{"compound": "amorphous oxide of Ga and Zn in the atomic ratio 5:1", "system": "Ga atom (bonded to 4 O; 3.32 Å from the defect) at an O vacancy holding one H (charge +1; as H on metal; the missing O was bonded to 3 Ga; nearest metals Ga at 1.7 Å, Ga at 1.8 Å, Ga at 2.6 Å, Ga at 3.3 Å and Ga at 3.4 Å)", "method": "LAK on r²SCAN geometries", "remark": "such values missed their lab check; a learned potential made the glass; includes a lasting rearrangement of the glass", "⁷¹Ga C_Q [MHz]": 26.1}
{"compound": "a-InGaZnO (In:Ga:Zn = 1:4:1)", "system": "Ga atom (bonded to 4 O; to 5 O without the defect; 2.58 Å from the defect) at an O vacancy holding one H (charge +1; as H on metal; the missing O was bonded to 1 In and 2 Ga; nearest metals Ga at 2.1 Å, In at 2.5 Å, Ga at 2.6 Å, Ga at 3.2 Å and Ga at 3.4 Å)", "method": "HSE06 on r²SCAN geometries", "remark": "such values missed their lab check; a learned potential made the glass", "⁷¹Ga C_Q [MHz]": 15.3}